Calculated properties

When orthorhombic TiO₂(010) surface (Pnma) (5.7 Å film) is calculated with HSE03, the electron affinity is 4.09 eV. Experiment gives TiO2 (phase not stated) an electron affinity of 4.1 eV (from conduction band minimum versus vacuum).
When an atomically thin sheet of monoclinic InBr₃ (C2/m) (1 layer) is calculated with DFT (PBE), the electron affinity is 4.25 eV.
When an atomically thin sheet of In₃Al₂GaSe₆ is calculated with DFT (PBE) (remark: doubtful), the electron affinity is 4.50 eV.
When rhombohedral CaPbTe₂(112̄0) surface (R3̄m) (6.8 Å film) is calculated with PBE0@PBE, the electron affinity is 3.16 eV.
We ran DFT-LDA on an atomically thin sheet of 2H-CdI₂ (P3̄m1) (4 layers) and found that its electron affinity is 4.03 eV.
When trigonal SnSi₃(112̄0) surface (P3m1) (6.0 Å film, hydrogen-capped) is calculated with hybrid DFT (HSE06), the electron affinity is 2.77 eV.
We ran HSE06@PBE on the (110) surface of chalcopyrite MgSiP2 (I-42d) (12.2 Å film) and found that its electron affinity is 4.04 eV.
We ran rev-vdW-DF2 on a sheet of Ga4TeSeS2 (Cm) (2 layers) (remark: doubtful) and found that its electron affinity is 4.91 eV.
We ran DFT (r2SCAN) on thortveitite-type Mg₂As₂O₇(110) surface (10.2 Å film) and found that its electron affinity is 3.87 eV.
When an atomically thin sheet of monoclinic Sb₄S₃Se₃ (Pm) (1 layer) is calculated with HSE06+D3(BJ) (remark: doubtful), the electron affinity is 4.26 eV.
When rhombohedral CaSrF₄(112̄0) surface (R3̄m) (7.9 Å film) is calculated with HSE06@PBE, the electron affinity is 0.84 eV.
When an atomically thin sheet of Sn₂H is calculated with DFT (PBE), the electron affinity is 4.26 eV.